At the HSE06 level, an interstitial Li atom adjacent to a Si-for-Hf substitution in monoclinic HfO2 (P2_1/c) (charge state 0, total spin 1/2, approximate point group C1) (remark: this charge is never the stable one) shows a total spin population on the Hf atoms of 0.03 electrons, a total spin population on the Li atoms of 0.12 electrons, a total spin population on the O atoms of 0.32 electrons and a total spin population on the Si atoms of 0.53 electrons.